Computed values

H/Si(110) (H-capped everywhere but the reacting site), band of the bend of SiH bonded to Ge and two Si (2 modes per cell) at the reacting site before the step GeH3* → GeH* + H2(g) (at two bonded surface atoms (Ge-GeH3 and Ge-H)), supercell cross-section 1.3 nm² by r²SCAN+rVV10 (remark: not checked against measurements; this method's intensities are noisy on Si and Ge, and weak ones by twofold or more) => out-of-plane IR intensity per cell 0.7 km/mol
AlN(10-10), with one NH2 on each top Al and one H on each top N, band of the bend of NH bonded to Al and Hf (the higher in wavenumber of 2 such; one mode per cell) at the reacting site after the step N-H* + HfCl4 → N-HfCl3* + HCl, 0.9 nm² cell by rev-vdW-DF2 (remark: not checked against measurements; the product may have lower forms) => out-of-plane IR intensity per cell 58 km/mol
a-SiO$_2$ terminated by OH at an areal density of 4.1 nm⁻², band of the Si-O stretch of OH bonded to Si (mixed with the motion of the slab's own bonds; bend of OH bonded to Si; one mode per cell) at the reacting site after the step O-H* + SiHCl3 → O-SiHCl2* + HCl, supercell cross-section 1.5 nm² by r²SCAN+rVV10 (remark: not checked against measurements; one small patch, and a learned potential made the glass; the product may have lower forms; less sure, as it couples to atoms that were held) => out-of-plane IR intensity per cell 2.4 km/mol
β-Si$_3$N$_4$(0001) covered with NH$_2$ (6.0 nm⁻²) and NH (6.0 nm⁻²), band of the symmetric C-H stretch of CH3 bonded to N (4 modes per cell) at the reacting site after the step N-H* + Hf(NMe2)4 → N-Hf(NMe2)3* + HNMe2, supercell cross-section 1.5 nm² by rev-vdW-DF2 (remark: not checked against measurements; the product may have lower forms) => out-of-plane IR intensity per cell 41 km/mol
surface-hydroxylated α-Al$_2$O$_3$(0001) with bridge-bonded OH at an areal density of 15.3 nm⁻², band of the skeletal bend at Al bonded to six O (mixed with the Hf-O stretch of O bonded to two Al and Hf; Al-O stretch of O bonded to two Al and Hf; one mode per cell) at the reacting site before the step O-H* + O-HfCl3* → (O)2HfCl2* + HCl (earlier: HfCl4 binds at O-H and loses Cl as HCl), supercell cross-section 1.4 nm² by PBEsol (remark: not checked against measurements) => out-of-plane IR intensity per cell 87 km/mol
hydroxylated monoclinic HfO$_2$($\bar{1}$11) with terminal and bridging OH densities of 2.3 and 2.3 nm⁻² respectively, band of the O-H stretch of OH bonded to Hf (one mode per cell) at the reacting site before the step O-H* + HfBr4 → O-HfBr3* + HBr, supercell cross-section 1.3 nm² by r²SCAN+rVV10 (remark: not checked against measurements) => out-of-plane IR intensity per cell 13 km/mol
H-terminated Si$_{0.5}$Ge$_{0.5}$(100)-(2×1) (one H per dimer atom), band of the symmetric N-C stretch of CH3 bonded to N (mixed with the rock of CH3 bonded to N; 3 modes per cell) at the reacting site after the step Si-H* + Hf(NMe2)4 → Si-Hf(NMe2)3* + HNMe2, supercell cross-section 1.2 nm² by PBEsol (remark: not checked against measurements; one random arrangement of the alloy; the product may have lower forms; rough, from few k-points) => infrared intensity per cell, sum of the two in-plane polarizations 350 km/mol
hydroxylated wurtzite ZnO(0001) surface at a bridging OH coverage of 5.6 nm⁻², band of the O-H stretch of OH bonded to three Zn (one mode per cell) at the reacting site after the step O-H* + SiMe3(NMe2) → O-SiMe3* + HNMe2, supercell cross-section 1.1 nm² by r²SCAN+rVV10 (remark: not checked against measurements; the slab has an unscreened polarization field; the product may have lower forms) => out-of-plane IR intensity per cell 13 km/mol
hydroxylated ($\bar{1}$11) facet of monoclinic ZrO$_2$ holding 2.3 H$_2$O molecules per nm² alongside 2.3 terminal and 2.3 bridging OH groups per nm², band of the bend of OH bonded to Zr (3 modes per cell), supercell cross-section 1.3 nm² by r²SCAN+rVV10 (remark: not checked against measurements) => out-of-plane IR intensity per cell 39 km/mol
pristine Ru(0001) slab, band of the symmetric N-C stretch of CH3 bonded to N (mixed with the rock of CH3 bonded to N; 4 modes per cell) at the reacting site after the step Hf(NMe2)4 → Hf(NMe2)3* + NMe2*, supercell cross-section 1.0 nm² by rev-vdW-DF2 (remark: not checked against measurements; the product may have lower forms) => out-of-plane IR intensity per cell 47 km/mol